Q: What does GW (G0W0 from r2SCAN) give for BaSr2Sb2 (P-3m1)?
A: The theoretical band-gap energy is 2.05 eV.

Q: What does HSE give for F6GeK2Zn (R-3)?
A: The theoretical band-gap energy is 4.85 eV.

Q: What does r²SCAN give for Ca3HfNb3N8 (calcium hafnium niobium nitride) (R-3m)?
A: The theoretical band-gap energy is 0.00 eV.

Q: What does HSE give for CeClO4P (C2/m)?
A: The theoretical band-gap energy is 2.23 eV.